According to GGA-PBEsol, anti-Ruddlesden-Popper Ca4Sb2O [I4/mmm] (remark: doubtful) has an ε(0) of 27.

According to GGA-PBEsol, CsLiTe [P-6m2] has an ε(0) of 8.

At the r²SCAN level, Na2PdH6 [Fm-3m] shows an ε(0) of 7.

At the GGA-PBEsol level, Cs2SiCl4Br2 [I4/mmm] shows an ε(0) of 6.